| Crystal | Space group | Case | Theory | Density of states within about 0.2 eV of the Fermi level [states/eV per atom] | Mean Fermi velocity [10⁵ m/s] |
|---|---|---|---|---|---|
| Hf2MnNi | P4/mmm | on the lattice of Hf2RuNi | GGA-PBE | 0.786 | 3.353 |
| CuHfN<sub>2</sub> | P3m1, No. 156 | - | rSCAN | 0.826 | 2.603 |